Computed values

LiNbRhIn (space group F-43m), on the lattice of LiNbRhAl by LDA → theoretical band gap 0.50 eV
PdAu4Ag3 intermetallic (space group No. 139), +1.2% equibiaxial strain in (001) by r2SCAN+D3(BJ)+SOC → density of states within about 0.2 eV of the Fermi level 0.292 states/eV per atom, energy relative to the unstrained cell 1.454 meV/atom, mean in-plane stress, positive in tension 1.091 GPa